Calculated properties

With r2SCAN, we obtain for CaNd3Sc4Te8 in P63mc an intermediate principal plasma energy normalized to the largest of 1, a solar absorptivity of a planar surface of 55 %, a light transmittance τ_v of a layer of thickness 10 nm under daylight illumination of 71 %, a quasi-static Q_LSPR (−ε_1/ε_2) at 633 nm of 0.29, a reflectance R at λ = 633 nm of 34 % and a polarised reflectance contrast ΔR at 633 nm of 22 points.
Calculations on TaV5C4 in C2/m, no. 12 with r2SCAN yield an intermediate principal plasma energy normalized to the largest of 0.96, a solar absorptivity of a planar surface of 43 %, a light transmittance τ_v of a layer of thickness 10 nm under daylight illumination of 20 %, a quasi-static Q_LSPR (−ε_1/ε_2) at 633 nm of 0.00, a reflectance R at λ = 633 nm of 53 % and a polarised reflectance contrast ΔR at 633 nm of 5 points.